Compound	Symmetry	Functional	Computed band gap [eV]	measured
orthorhombic Mg5 O6 Zn1	Cmmm, orthorhombic	hybrid DFT (HSE06)	4.71	-
rhombohedral C	R$\bar{3}$, rhombohedral	HSE06@PBE	4.57	C (diamond, Fd-3m): band gap = 5.6 eV